First-principles data

r2SCAN gives CsMgPO4 (P21/c) a theoretical electronic band gap of 5.39 eV.